{"formula": "monoclinic Nb2Cs3S11", "sg": "C2/c, monoclinic", "xc": "DSH", "calculated band gap E_g [eV]": 3.3}